Computed values

According to r2SCAN, a Zn atom (bonded to 4 O; 3.44 Å from the defect) at interstitial H (charge -1; as H on metal; nearest metals Zn at 1.6 Å, Zn at 1.7 Å, In at 3.3 Å, Zn at 3.4 Å and Zn at 3.4 Å) in amorphous InGaZnO4 of low density (5.24 g/cm³) (remark: such values missed their lab check; a learned potential made the glass; usually not the lowest form at this charge) has a ⁶⁷Zn NQCC (C_Q) of -18.2 MHz and an EFG tensor asymmetry of 0.65.
According to HSE06 on r²SCAN geometries, a Zn atom (bonded to 4 O; 3.60 Å from the defect) at an O vacancy (charge 0; the missing O was bonded to 2 In and 2 Zn; nearest metals Zn at 1.6 Å, Zn at 1.7 Å, In at 1.9 Å, In at 2.6 Å and Ga at 3.4 Å) in a-InGaZnO (In:Ga:Zn = 2:1:2) (remark: such values missed their lab check; a learned potential made the glass) has a ⁶⁷Zn NQCC (C_Q) of 9.9 MHz.
At the LAK on r²SCAN geometries level, a Zn atom (bonded to 4 O at 1.94 to 2.03 Å) in amorphous In-Ga-Zn oxide (In:Ga:Zn = 5:1:6) (defect-free, quenched sample 1) (remark: such values missed their lab check; a learned potential made the glass) shows a ⁶⁷Zn NQCC (C_Q) of -13.7 MHz.
According to LAK on r²SCAN geometries, a Zn atom (bonded to 5 O; 3.44 Å from the defect) at an O vacancy holding one H (charge -1; as H on metal; the missing O was bonded to 3 Ga; nearest metals Ga at 1.6 Å, Ga at 1.8 Å, Ga at 2.1 Å, Ga at 3.4 Å and Ga at 3.6 Å) in a-InGaZnO (In:Ga:Zn = 1:3:2) (remark: such values missed their lab check; a learned potential made the glass; metals trap two of the electrons, and in HSE06 such forms are almost never as stable as charge +1) has a ⁶⁷Zn NQCC (C_Q) of -19.0 MHz.
According to HSE06 on r²SCAN geometries, a Zn atom (bonded to 4 O; 2.79 Å from the defect) at interstitial H (charge -1; as H on metal; nearest metals Zn at 1.7 Å, In at 1.9 Å, Zn at 2.8 Å, Zn at 2.9 Å and Zn at 3.2 Å) in a-InGaZnO (In:Ga:Zn = 1:3:6) (remark: such values missed their lab check; a learned potential made the glass; usually not the lowest form at this charge) has a ⁶⁷Zn NQCC (C_Q) of -19.6 MHz.
According to HSE06 on r²SCAN geometries, a Zn atom (bonded to 3 O at 1.91 to 1.95 Å) in amorphous InZnO_x (In/Zn = 1/3) (defect-free, quenched sample 3) (remark: such values missed their lab check; a learned potential made the glass) has a ⁶⁷Zn NQCC (C_Q) of 46.3 MHz.
According to LAK on r²SCAN geometries, a Zn atom (bonded to 5 O; 2.63 Å from the defect) at interstitial H (charge -1; as a hydroxyl; nearest metals Ga at 2.4 Å, Ga at 2.6 Å, Zn at 2.6 Å, In at 2.7 Å and In at 2.8 Å) in amorphous In-Ga-Zn oxide (In:Ga:Zn = 5:1:3) (remark: such values missed their lab check; a learned potential made the glass; it may ionize in a larger cell; metals trap two of the electrons, and in HSE06 such forms are almost never as stable as charge +1; includes a lasting rearrangement of the glass) has a ⁶⁷Zn NQCC (C_Q) of -11.8 MHz.
At the r2SCAN level, a Zn atom (bonded to 4 O; 2.31 Å from the defect) at an O vacancy holding two H (charge +2; as one H on metal and a hydroxyl; the missing O was bonded to 3 In and 1 Zn; nearest metals Zn at 1.9 Å, In at 2.0 Å, In at 2.3 Å, In at 2.9 Å and Zn at 3.7 Å) in a-InGaZnO (In:Ga:Zn = 1:1:2) (remark: such values missed their lab check; a learned potential made the glass) shows a ⁶⁷Zn NQCC (C_Q) of -16.4 MHz and an EFG tensor asymmetry of 0.51.
At the r2SCAN level, a Zn atom (bonded to 4 O; 3.43 Å from the defect) at an O vacancy (charge 0; the missing O was bonded to 3 In and 1 Zn; nearest metals Zn at 1.8 Å, In at 2.0 Å, In at 2.5 Å, In at 2.7 Å and Zn at 2.8 Å) in amorphous In-Zn oxide (In:Zn = 1:1) (remark: such values missed their lab check; a learned potential made the glass) shows a ⁶⁷Zn NQCC (C_Q) of -27.7 MHz and an EFG tensor asymmetry of 0.78.